Simulation summary

r2SCAN on HSE06 geometries gives C on Si's site next to F on O's site in alpha-quartz SiO2 (P3221) (charge 0, spin 1/2, about C1 symmetry, nucleus: F with 1 Si at 1.58 Å, part of the defect, 2.85 Å from the atom with the most spin) (remark: in a test radical the isotropic part was over 25% off the all-electron value) an a_iso(¹⁹F) of 24.8 MHz and an axial component b of the fluorine-19 hyperfine interaction (A∥ = a_iso + 2b) of 2.21 MHz.
DD-PBE0 on HSE06 geometries predicts that F at an interstitial site complexed with a Si monovacancy (Fᵢ–V_{Si}) in 4H-carborundum (4H polytype, charge -1, spin 1, on the hexagonal site of Si, about Cs symmetry, nucleus: F with 1 C at 1.43 Å, part of the defect, 2.41 Å from the atom with the most spin) has an a_iso(¹⁹F) of -72.2 MHz, an axial component b of the fluorine-19 hyperfine interaction (A∥ = a_iso + 2b) of -33.0 MHz and a spin density integrated over the atom's Voronoi cell of 0.083 electrons.